Computed values

Task: estimate the r2SCAN on HSE06 geometries result for a Li–Mg defect pair (Li_i–Mg_Si) in alpha-quartz silicon dioxide (space group P3_221, #154) (charge +1, spin 1, about C2 symmetry, nucleus: Mg with 4 O at 1.87 to 1.96 Å and 1 Li at 2.58 Å, part of the defect, 1.96 Å from the atom with the most spin) (remark: the ground state is unsure; the isotropic part lacks core polarization).
Answer: isotropic hyperfine constant a(²⁵Mg) 3.51 MHz and axial component b of the ²⁵Mg hyperfine tensor (A_∥ = A_iso + 2b) -0.11 MHz

Task: estimate the RPBE//rev-vdW-DF2 result for the reaction cyclo[C(CH2)CCHCHCH]* → cyclo[C(CH)CCHCHCH]* + H* on Si-terminated ZrSi2(021) (axes c < a < b) (remark: not checked against measurements).
Answer: energy change of the surface reaction, each species adsorbed on its own -0.29 eV

Task: estimate the r2SCAN result for an O atom (bonded to 3 In and 1 Zn; 2.78 Å from the defect) at an O vacancy (charge +2; the missing O was bonded to 2 In and 2 Zn; nearest metals Zn at 2.1 Å, In at 2.4 Å, Zn at 2.5 Å, In at 2.7 Å and In at 3.2 Å) in amorphous ternary oxide containing indium and zinc in a mole ratio of 2 to 1 (remark: not checked against measurements; a learned potential made the glass; without the cell's charged background, about 0.2 eV higher per unit of positive charge; with the core hole its sign may differ).
Answer: initial-state O 1s core-level binding energy shift relative to the O average in the defect-free film 0.07 eV and ΔE_B(O 1s, initial state) with respect to the same site in the defect-free cell 0.36 eV

Q: What does HISS give for a Cd atom occupying a Ga lattice site (CdGa) in β-gallia (on the Ga site with 6 O neighbours at a mean 2.00 Å, net spin 2 μB at charge +1 and 1 μB at charge 0) (remark: such values missed their lab check)?
A: The reorganisation energy λ for q = +1, starting at the q = 0 equilibrium geometry is 1.02 eV, the mean number of phonons emitted (Huang–Rhys factor) on relaxing in charge state +1 from the charge 0 geometry is 29, the effective vibrational energy ħΩ of the charge +1 state along the +1/0 configuration coordinate is 29 meV, the reorganisation energy λ for q = 0, starting at the q = +1 equilibrium geometry is 1.41 eV, the mean number of phonons emitted (Huang–Rhys factor) on relaxing in charge state 0 from the charge +1 geometry is 35 and the effective vibrational energy ħΩ of the charge 0 state along the +1/0 configuration coordinate is 35 meV.

Q: What does HSE06 ΔSCF give for a Si atom (bonded to 3 O at 1.59 to 1.71 Å and 1 N at 1.73 Å; 3.1 Å from the defect's centre; 0.9 Å into the amorphous SiO2 from the interface) at a Ga dangling bond (backed by three N) with added H (charge +2; 0.3 Å into the amorphous SiO2 from the interface) in a stack of SiO2 layer on the (1-100) surface of GaN (remark: atoms' shifts narrowly missed their lab check; one small model of the interface; the passivant doesn't stay bonded at the defect; a bond of the stack has broken; the defect has rebonded away from its first site; the frozen core made Si's shifts 12% too large in test molecules)?
A: The Si 2p BE shift (reference: mean peak position inside the amorphous SiO2, defect absent) is 1.37 eV.

Q: What does optB88-vdW//rev-vdW-DF2 give for cyclo[CH2CH2CH2CHCH](ads) → cyclo[CH2CH2CHCHCH](ads) + H(ads) over Al-terminated NiAl (100) (remark: the same calculation in rev-vdW-DF2 missed its lab check)?
A: The activation barrier relative to the adsorbed reactant is 0.88 eV and the transition-state energy relative to the gas-phase reactant is -1.00 eV.

Q: What does r2SCAN+rVV10 give for acetic acid adsorbed on β-Si3N4(0001) with 6.0 Cl and 6.0 NH per nm² (coverage 0.67 per nm², intact)?
A: The length of the shortest O-H···Cl H-bond, measured from the adsorbate H atom to the acceptor is 2.51 Å, the largest C-H bond length change upon adsorption is -0.006 Å, the largest C-O bond length change upon adsorption is -0.006 Å and the largest O-H bond length change upon adsorption is 0.003 Å.

Task: estimate the PBEsol ΔSCF on r2SCAN+rVV10 geometries result for a C atom (bonded to 2 O and C) of intact adsorbed tBuCOOH on hydroxylated monoclinic ZrO2(-111), with 4.5 bridging OH per nm² (coverage 0.75 per nm²) (remark: not checked against measurements; at best metastable, as a reacted form is lower; less sure, as electrons probably drifted into a level that the hole pulls down).
Answer: core-level C 1s binding-energy shift (relative to C bonded to 2 O and C in gaseous tBuCOOH) -0.93 eV

Q: What does LAK on r2SCAN geometries give for an O vacancy (charge +1; the missing O was bonded to 1 Ga and 3 Zn; nearest metals Ga at 1.7 Å, Zn at 2.0 Å, Zn at 2.6 Å, Zn at 2.8 Å and Ga at 3.2 Å) in amorphous ternary oxide containing gallium and zinc in a mole ratio of 1 to 5 (remark: not checked against measurements; a learned potential made the glass; this form is never the stable one in HSE06)?
A: The root-mean-square width of the entire electron spin resonance spectrum arising from indium, gallium and hydrogen hyperfine interactions is 82.2 mT, the standard deviation of the full EPR spectrum due to In, Ga and H hyperfine splittings excluding the largest-contributing nucleus is 1.5 mT and the participation ratio P of the spin distribution (~150-atom cell, whole cell = 1) is 0.043.

Q: What does LDA on r2SCAN+rVV10 geometries give for an isolated slab with 6 metal-atom layers built from bulk ferroelectric Pca21 HfO2 in the (001) orientation (polar axis c, 1×2 cell, with 2 × (OH⁻ added on the positive face and H⁺ added on the negative face), doped with 1 Be for Hf and 1 O vacancy per 52 Å² cell, dopants in the middle layers) (remark: not checked against measurements; includes a rearrangement of a face)?
A: The ΔE_sol per Be, B4 BeO → m-HfO2 is 1.565 eV per Be.

Task: estimate the RPBE result for Si diffusion along the Σ3 (111)[1-10] symmetric tilt grain boundary in fcc Ir (remark: the same calculation in r2SCAN missed its lab check).
Answer: energy of substitutional Si relative to the lowest-energy Si configuration there 0.00 eV and energy difference between the substitutional Si–vacancy pair on Ir sites and the most stable state of Si there 1.12 eV

Task: estimate the r2SCAN ΔSCF result for the metal atom (of those within 4 Å) whose 1s level changes most at interstitial H (charge +1) in amorphous ternary oxide containing indium and zinc in a mole ratio of 1 to 1 (remark: not checked against measurements; a learned potential made the glass; without the cell's charged background, about 0.2 eV higher per unit of positive charge; some sites include a lasting rearrangement of the glass).
Answer: average In 3d binding energy shift for 14 sites occupied by In, with respect to the In average in the defect-free film 0.22 eV, lower end of the range of In 3d binding-energy shifts ΔE_b at 14 In sites (zero at the In mean of the film without defects) 0.01 eV, In 3d core-level shift (CLS) from the mean In 3d BE of the defect-free film, maximum across the 14 sites that are In 0.49 eV, mean In 3d binding energy of the 5 sites bound to 5 O minus that of all In atoms in the defect-free film 0.19 eV and mean In 3d binding energy of the 8 sites bound to 6 O minus that of all In atoms in the defect-free film 0.21 eV

Q: What does PBEsol ΔSCF on r2SCAN+rVV10 geometries give for a C atom (in C4H10AlO; bonded to H, O and 2 C) of the adsorbed product of the step O-H* + AlMe2(OiPr) → O-AlMe(OiPr)* + CH4 on Ge(100)-(2×1), with one OH and one H on each dimer, and every OH on the same side of the row (coverage 0.78 per nm²) (remark: not checked against measurements; the product may have lower forms)?
A: The C 1s binding energy shift relative to C bonded to H, O and 2 C in gas-phase AlMe2(OiPr) is -1.31 eV.

Q: What does r2SCAN + T-matrix and Boltzmann transport give for interstitial P in wurtzite GaN (space group P63mc) (neutral, 1 unpaired electron, 1e20 defects/cm³, averaged over directions) (remark: this method missed its lab check; leaves out scattering by the defect's spin or reorientation)?
A: The reduction in lattice thermal conductivity at 300 K is 59 % and the increase in thermal resistivity at 300 K is 6.0 m K/kW.

Q: What does HSE06 at r2SCAN's lattice give for a N–N defect pair (NO–NO) in polar orthorhombic hafnium dioxide (space group Pca2_1, #29) (charge +4, at a 4-fold site of O, C1 symmetry, local vibrational mode: the only one, mainly a stretch of N-N) (remark: its lab check passed, but had no case like this)?
A: The harmonic frequency is 2339 cm⁻¹.

Q: What does RPBE//r2SCAN+rVV10 give for the removal of one surface atom as Cu(g) on F adsorbed on clean Cu(100), coverage 11.8 nm⁻² (1.01 nm² cell) (remark: not checked against measurements; a rebuilt layer, which a real surface needn't reach; an upper bound)?
A: The minimum removal energy over the sites sampled, any ligands coming from the surface is 2.99 eV.

Task: estimate the harmonic transition-state theory on RPBE//rev-vdW-DF2 result for the bond-breaking step that turns adsorbed CH3OH into adsorbed CH3O plus hydrogen adatom on Si/Ti-terminated Ti5Si3(0001) (remark: the program warned about an electronic state; the saddle is mainly another motion than the bond's breaking).
Answer: lg(k_fwd/s⁻¹) at 200 °C 9.4, lg(k_fwd/s⁻¹) at 300 °C 9.9, lg(k_fwd/s⁻¹) at 400 °C 10.3, base-10 logarithm of the per-site reverse rate constant in s⁻¹ at 300 °C and unit coverages -11.9 and log10 of the fraction of gas-phase collisions with the surface that lead to reaction at 300 °C -2.2

Q: What does PBEsol give for Ru diffusion along the Σ9 (221)[1-10] symmetric tilt grain boundary in fcc Rh (remark: the same calculation in r2SCAN missed its lab check)?
A: The energy of substitutional Ru relative to the lowest-energy Ru configuration there is 0.00 eV, the energy difference between the substitutional Ru–vacancy pair on Rh sites and the most stable state of Ru there is 1.62 eV and the energy of interstitial or interstitialcy Ru above the most favourable Ru configuration there is 2.17 eV.

Q: What does DD-PBE0 on HSE06 geometries give for Zn on Al's site next to Zr on Al's site in alpha-Al2O3 (space group R-3c) (charge +1, spin 1/2, about C1 symmetry, nucleus: Al with 6 O at 1.82 to 2.00 Å, 1.86 Å from the atom with the most spin) (remark: the isotropic part lacks core polarization)?
A: The a_iso(²⁷Al) is -27.9 MHz and the ²⁷Al dipolar hyperfine coupling b (A_∥ = a_iso + 2b) is 1.22 MHz.

Task: estimate the HSE06 result for interstitial H near the interface of Al2O3 on 4H-SiC(0001) (0.4 Å into the amorphous Al2O3 from interface 2, the C face, (000-1), of 4H-SiC against Al2O3, bonded to 1 C at charge +1, bonded to 1 C at charge -1) (remark: one site in one model; includes a wider rearrangement of the stack; the H stays a proton, with its electrons on the stack's own atoms; this method missed its lab check).
Answer: disproportionation energy U_eff for 2 D^q → D^(q+1) + D^(q−1), q = 0 -3.85 eV

Q: What does rev-vdW-DF2 give for the COOH adsorbate on the Ru(10-15) slab with a pre-existing adlayer of 1.8 Cp rings/nm² (1.69 nm² cell) (remark: this method missed its lab check on clean surfaces; the clean surface's cell may differ in width)?
A: The change in adsorbate binding energy from the clean surface (positive = weakened, negative = strengthened) is -0.17 eV.

Q: What does ωB97M-V/C-PCM//B3LYP-D4 give for the aqueous SiF3-NHCH3 + F⁻ reaction (Si–N cleavage, SiCN cluster model) (3 further explicit waters, etchant at 1 mol/L, associative path) (remark: this method missed its lab check; the change with temperature is unreliable; ωB97M-V's Si-N barriers are far below those from measured etch rates)?
A: The log10 k (Eyring, per bond, k in s⁻¹, 80 °C, 1 M etchant) is 6.8.

Task: estimate the PBEsol on r2SCAN geometries result for Zn diffusion by exchange with a vacancy in hafnium monocarbide (HfC) (space group Fm-3m, #225) (on C's site, paired with a vacancy of C) (remark: not checked against measurements).
Answer: E_b(solute–vacancy), with E_b > 0 for attraction 0.11 eV

Task: estimate the r2SCAN-D4/SMD//B3LYP-D4 result for the aqueous cleavage of the Si-C bond of SiF3-CF3 (a cluster model of a low-k film, as made or after a plasma) by HF2⁻ (3 further explicit waters, etchant at 1 mol/L, an alternative to the lowest path found, associative path) (remark: this method missed its lab check; rough, as a constrained structure stands in for a saddle).
Answer: Gibbs free energy barrier at 25 °C (largest rise from the reactants or any preceding minimum) 119.4 kJ/mol

Task: estimate the HSE06 result for Na interstitial migration in α-beryllia (path: the lowest for long-range travel within one plane, charge +1) (remark: not checked against measurements).
Answer: migration energy 0.55 eV, migration volume (positive if pressure raises the barrier) 0.2 Å^3, rate of change of the diffusion barrier with equibiaxial tensile strain in the (001) plane 97 meV/% and strain derivative of the migration barrier for uniaxial stress along [100] (tensile strain positive) 36 meV/%

Q: What does DD-PBE0 on HSE06 geometries give for a vacancy–Sr defect pair (VO–SrHf) in ordered Hf0.5Zr0.5O2 (space group Pc, #7) (polar orthorhombic phase, Hf and Zr in alternate (001) planes, charge -1, spin 1/2, on the O site with 2 Hf and 1 Zr at a mean 2.11 Å, about C1 symmetry, nucleus: Sr with 7 O at 2.33 to 2.89 Å, part of the defect, 3.67 Å from the atom with the most spin) (remark: the sign means little, as η is near 1)?
A: The ⁸⁷Sr quadrupole coupling e²Qq/h is 68.7 MHz.

Task: estimate the r2SCAN result for a vacancy–H defect pair (v_Nb–H_i) in niobium disilicide (NbSi2) (space group P6_222, #180) (remark: not checked against measurements).
Answer: relative formation energy of H (most stable site = 0) under extreme Nb-rich conditions, at which a native defect forms at no energy cost 4.21 eV, relative formation energy of H (most stable site = 0) under extreme Si-rich conditions, at which a native defect forms at no energy cost 0.00 eV and formation energy relative to the most stable H site, at the midpoint of the chemical potential range 1.94 eV

Task: estimate the HSE06 result for t-phase (P42/nmc) HfO2 with Sr dopants on 3.12% of cation sites and both compensating (1.56%) and uncompensated (1.56%) vacancies on the O sublattice (stress-free, one quasi-random Hf31SrO62 cell) (remark: not checked against measurements; the tetragonal cell is distorted, and is tetragonal only on average).
Answer: orientationally averaged ε_∞ 4.51

Task: estimate the r2SCAN with semicore states result for a Ga atom (bonded to 4 O at 1.81 to 1.91 Å) (the lower in coupling of 2 such) in amorphous ternary oxide containing gallium and zinc in a mole ratio of 2 to 1 (defect-free, quenched sample 7) (remark: such values missed their lab check; a learned potential made the glass).
Answer: gallium-71 quadrupolar coupling C_Q -23.6 MHz

Task: estimate the r2SCAN on HSE06 geometries result for a N–N defect pair (NO–NO) in hexagonal lanthanum(III) oxide (space group P-3m1, #164) (charge +1, spin 1/2, on the O site with 6 La at a mean 2.73 Å and the O site with 4 La at a mean 2.39 Å, about Cs symmetry, nucleus: O with 4 La at 2.35 to 2.43 Å, 4.96 Å from the atom with the most spin) (remark: this charge is never the stable one).
Answer: nuclear quadrupole coupling constant of ¹⁷O -0.51 MHz and spin density integrated over the atom's Voronoi cell 0.005 electrons

Task: estimate the HSE06 on r2SCAN geometries result for an O atom (bonded to 1 In, 1 Ga and 1 Zn; 3.34 Å from the defect) at an O vacancy holding one H (charge -1; as H on metal; the missing O was bonded to 1 Ga and 3 Zn; nearest metals Ga at 1.8 Å, Zn at 2.0 Å, Zn at 2.0 Å, Zn at 2.6 Å and In at 3.3 Å) in amorphous multicomponent oxide with In, Ga and Zn cations in a mole ratio of 1:3:6 (remark: such values missed their lab check; a learned potential made the glass; it may ionize in a larger cell; metals trap two of the electrons, and in HSE06 such forms are almost never as stable as charge +1).
Answer: ¹⁷O quadrupole coupling constant (C_Q) 4.29 MHz

Q: What does PBE0-D3(BJ)/SMD//B3LYP-D4 give for the aqueous cleavage of the Sn-O bond of Sn(OH)3-OSn(OH)3 (a cluster model of SnO2) by H3PO4 (2 further explicit waters, etchant at 1 mol/L, an alternative to the lowest path found, a path on which the metal first binds the new group) (remark: this method missed its lab check; the metal has fewer neighbors than in many solids, so may react far more easily than its film; the metal may hold too few waters; ωB97M-V's barriers on metals are below measured ones; forms with a further bridge, which can be much lower, were left out)?
A: The Gibbs free energy barrier at 25 °C (largest rise from the reactants or any preceding minimum) is 50.1 kJ/mol.